Computed values

With r2SCAN+rVV10, we obtain for the etch step (*Ge)SiCl3 → *GeCl + SiCl2(g) (SiCl2 leaving; once the site has reacted with 2 Cl2) on Si0.5Ge0.5(100)-(2×1):Cl (one Cl per dimer atom) (at the Si that starts bonded to Cl at 2.07, Cl at 2.07, Cl at 2.08, Cl at 2.69 and Ge at 2.55 Å, whose 2.07 Å bond breaks, whose 2.55 Å bond breaks, 1.22 nm² cell) (remark: this method missed its lab check on desorption; includes the strain of a crowded layer; may include the relief of strain in an etched pit; one random arrangement of the alloy; other bonds change too) a reaction energy to separated products of 1.26 eV and a desorption energy of the gas-phase product of 0.31 eV.